Calculated properties

Compound	Space group	Case	Method	Remark	DOS within ~0.2 eV of EF [states/eV per atom]
Ti2SiGe	P2/m	(110) surface, 9.1 Å film	BLYP	-	0.775
Ge6SiC	P3m1	-	DFT-r2SCAN	doubtful	0.054